Calculated properties

Calculations on the reaction Ge (adatom) + Si (top layer) → Ge (top layer) + Si (adatom) (an adatom's exchange into the top layer) on clean strained Si(001)-(2×1), ε_∥ = −1.5% (2.29 nm² surface cell) with RPBE//r²SCAN+rVV10 (remark: not checked against measurements; a bare dimer is flat rather than buckled in some state; a spin crossing wasn't calculated; its electronic state is in doubt) yield an activation energy barrier (E_a) of 1.27 eV and an energy barrier of the reverse step of 0.92 eV.